Calculated properties

## Hf3AlN2 (Immm)
PBEsol results
V/N: 15 Å³/atom

## MnCoNiMg (F-43m)
r²SCAN results
net magnetic moment μ: 1.2 μB/atom